Calculated properties

With rev-vdW-DF2, we obtain for O adsorbed on Si-terminated NbSi$_2$(10-12) (O coverage 1.0 atoms/nm², lowest-energy site) a height h of O above the top atoms of the bare surface of -0.06 Å, a shortest d(O–Si) of 1.72 Å, a shortest d(O–Nb) of 2.11 Å and a q$_{Bader}$(O) of -1.38 e.
With rev-vdW-DF2, we obtain for the activated complex for oxygen diffusion into the (110) face of rhodium (1.6 × 10¹⁴ O atoms/cm², between the preferred subsurface site in the top 2.15 Å and the preferred site 2.15–4.3 Å deep) a height h of O above the top atoms of the bare surface of -3.04 Å, a shortest d(O–Rh) of 1.93 Å and a q$_{Bader}$(O) of -0.83 e.
Calculations on the activated complex for oxygen diffusion into the silicon-terminated (10-12) face of TaSi$_2$ (1.0 × 10¹⁴ O atoms/cm², between the preferred subsurface site in the top 2.15 Å and the preferred site 2.15–4.3 Å deep) with rev-vdW-DF2 yield a height h of O above the top atoms of the bare surface of -2.85 Å, a shortest d(O–Si) of 1.70 Å, a shortest d(O–Ta) of 2.01 Å and a q$_{Bader}$(O) of -1.43 e.
With rev-vdW-DF2, we obtain for the transition state for diffusion of O into the Si-terminated C54-TiSi2(111) surface (axes a < b < c, 1.5 O atoms/nm², between its most stable site on the surface and that up to 2.15 Å deep) (remark: the clean surface is partly reconstructed) a height h of O above the top atoms of the bare surface of -1.38 Å, a shortest d(O–Si) of 1.81 Å, a shortest d(O–Ti) of 1.95 Å and a q$_{Bader}$(O) of -1.53 e.